Simulation summary

- InGaZnO4 (space group P2/m), Al on Ga's site next to a vacancy of O, Ga and Zn ordered in rows, charge +2, C1 symmetry, local vibrational mode: the highest of 4, mainly a stretch of O-Al: HSE06 at r²SCAN's lattice (remark: its lab check passed, but had no case like this; the structure may be metastable in r2SCAN) harmonic wavenumber 801 cm-1
- short-circuited Pt(111)/wurtzite Al0.67Sc0.33N(0001)/Pt(111) capacitor, 8 cation planes thick, ordered alloy with zigzag chains of the rarer cation, fcc Pt strained to fit the film, abrupt single-domain model, with Al in place of all the outermost cations at its top interface, polarized toward the top interface, at the interface that the polarization points away from: r²SCAN+rVV10 (remark: not checked against measurements) distance from the film's outermost cations to the electrode's first plane 2.57 Å, buckling of the electrode's first plane 0.39 Å, Bader charge of the nearer half of the electrode 0.61 e/nm², mean Bader charge of the film's outermost N -1.82 e, greatest height of the film's N beyond its outermost cations 0.50 Å
- the gas-phase dissociative electron attachment e⁻ + YCl3(NHMe2) → YCl3⁻ + HNMe2: ωB97M-V//ωB97X-D3(BJ) (remark: not checked against measurements) thermochemical threshold energy at 0 K 0.23 eV
- glassy phosphosilicate network of composition Si32P4O74 with 0.125 P atoms per Si, one NO molecule, at the bottleneck of one simulation cell, within a ring of 9 Si, 1 P and 10 O, centered 2.25 Å from the nearest atom of the unperturbed glass, shortest contact N···O 2.37 Å: r²SCAN+rVV10 (remark: the glass is a bond-switching model; the search can miss sites where the gas takes an electron or reacts) length of the hop over the barrier 3.1 Å, largest net move of an atom of the glass in the hop over the barrier 0.9 Å, barrier of that single hop from its shallower side (at coarser settings) 0.09 eV, barrier of that single hop from its deeper side (at coarser settings) 0.54 eV